DFT results

When monoclinic BiSb3Te6 in Cm, No. 8 is calculated with PBEsol, the DOS near EF (about ±0.2 eV) is 0.044 states/eV per atom.
When the (11-20) surface of L11 PtPd in R-3m (8.4 Å film) is calculated with r2SCAN, the DOS near EF (about ±0.2 eV) is 1.891 states/eV per atom.
We ran PBE on FeB-type lanthanum monosilicide in Pnma, No. 62 and found that its DOS near EF (about ±0.2 eV) is 0.908 states/eV per atom.
When NbTaC2 in P4/mmm is calculated with PBE, the DOS near EF (about ±0.2 eV) is 0.345 states/eV per atom and the ⟨vF⟩ is 8.487 10⁵ m/s.
We ran optB86b-vdW on a sheet of 4Hb-TaSe2 in P63/mmc (1 layer) and found that its DOS near EF (about ±0.2 eV) is 0.618 states/eV per atom.
When NaTl-type LiCd is calculated with PBE, the DOS near EF (about ±0.2 eV) is 0.340 states/eV per atom and the ⟨vF⟩ is 10.09 10⁵ m/s.
We ran WC on orthorhombic ScTaGe4 in F222, No. 22 and found that its DOS near EF (about ±0.2 eV) is 0.343 states/eV per atom.
We ran revPBE on the (010) face of monoclinic ordered Hf0.5Zr0.5N in C2/m, No. 12 (slab thickness = 4.8 Å) and found that its DOS near EF (about ±0.2 eV) is 0.665 states/eV per atom.
When the (111) face of cubic AuGa2 in Fm-3m, No. 225 (slab thickness = 3.6 Å) is calculated with PBE (remark: doubtful), the DOS near EF (about ±0.2 eV) is 0.362 states/eV per atom.
When a (11-20)-oriented slab of zirconium diboride (thickness ≈ 9 Å) is calculated with LDA, the DOS near EF (about ±0.2 eV) is 0.448 states/eV per atom.
We ran PBEsol on the (010) face of monoclinic CoNi3Si2 in P21/m, No. 11 (slab thickness = 3.7 Å) and found that its DOS near EF (about ±0.2 eV) is 1.119 states/eV per atom.
We ran BLYP on the (100) face of monoclinic Pt3Au2Cu in C2/m, No. 12 (slab thickness = 17.3 Å) and found that its DOS near EF (about ±0.2 eV) is 0.587 states/eV per atom.
When hexagonal ScAgGe in P-62m, No. 189 is calculated with rev-vdW-DF2, the DOS near EF (about ±0.2 eV) is 0.192 states/eV per atom.
When WMoSi4 in P4/mmm is calculated with LDA, the DOS near EF (about ±0.2 eV) is 0.085 states/eV per atom.
We ran BLYP on the (111) face of molybdenum (slab thickness = 8.1 Å) and found that its DOS near EF (about ±0.2 eV) is 0.761 states/eV per atom.
When a two-dimensional (2D) nanosheet of monoclinic NbWSe4 in C2/m, No. 12 (number of layers: 2) is calculated with r2SCAN+D3(BJ), the DOS near EF (about ±0.2 eV) is 0.470 states/eV per atom.
When monoclinic Ru2PtNi in Cm, No. 8 is calculated with PBEsol, the DOS near EF (about ±0.2 eV) is 1.132 states/eV per atom and the ⟨vF⟩ is 3.477 10⁵ m/s.
When the (11-20) face of rhombohedral SrPtZnGa in R3m, No. 160 (slab thickness = 4.4 Å) is calculated with r2SCAN+SOC (remark: doubtful), the DOS near EF (about ±0.2 eV) is 0.639 states/eV per atom.
When the (100) face of orthorhombic ordered W0.5Mo0.5N in Imm2, No. 44 (slab thickness = 5.7 Å) is calculated with r2SCAN+rVV10 (remark: doubtful), the DOS near EF (about ±0.2 eV) is 0.274 states/eV per atom.
When monoclinic TaWC2 in C2/m, No. 12 is calculated with PBE, the DOS near EF (about ±0.2 eV) is 0.336 states/eV per atom.
We ran LDA on a two-dimensional (2D) nanosheet of 1T'-molybdenum ditelluride (1-layer-thick film) and found that its DOS near EF (about ±0.2 eV) is 0.266 states/eV per atom.
We ran PBE on a (10-11) film of AlB2 (about 12 Å thick, with Zr for the outermost Al) and found that its DOS near EF (about ±0.2 eV) is 0.203 states/eV per atom.
When the (11-20) face of hexagonal MnCo in P-6m2, No. 187 (slab thickness = 7.3 Å) is calculated with PBE (remark: doubtful), the DOS near EF (about ±0.2 eV) is 2.045 states/eV per atom.
We ran PBEsol on the (001) surface of CuS2 in Pa-3 (8.6 Å film) and found that its DOS near EF (about ±0.2 eV) is 0.625 states/eV per atom.
When L10 NiCu in P4/mmm, No. 123 is calculated with r2SCAN (remark: doubtful), the DOS near EF (about ±0.2 eV) is 1.099 states/eV per atom.
We ran PBEsol on the (100) face of eta2-AlCu in C2/m, No. 12 (slab thickness = 8.8 Å) and found that its DOS near EF (about ±0.2 eV) is 0.354 states/eV per atom.
We ran r2SCAN+D3(BJ)-ATM on the (100) face of monoclinic ZrTa2C3 in P21/m, No. 11 (slab thickness = 16.6 Å) and found that its DOS near EF (about ±0.2 eV) is 0.285 states/eV per atom.
When the (11-20) face of hexagonal niobium phosphide in P-6m2, No. 187 (slab thickness = 8.2 Å) is calculated with r2SCAN, the DOS near EF (about ±0.2 eV) is 0.458 states/eV per atom.
We ran PBE on the (110) surface of Ta2GaAl in Pmmm (7.0 Å film) and found that its DOS near EF (about ±0.2 eV) is 0.558 states/eV per atom.
When the (110) face of orthorhombic ZrTaSi4 in F222, No. 22 (slab thickness = 8.5 Å) is calculated with PBE, the DOS near EF (about ±0.2 eV) is 0.492 states/eV per atom.
When the (110) face of orthorhombic LaZn2 in Imma, No. 74 (slab thickness = 9.8 Å) is calculated with PBEsol, the DOS near EF (about ±0.2 eV) is 0.767 states/eV per atom.
We ran MS2 on the (10-10) face of lithium-intercalated graphite (LiC6) (slab thickness = 3.7 Å) and found that its DOS near EF (about ±0.2 eV) is 0.159 states/eV per atom.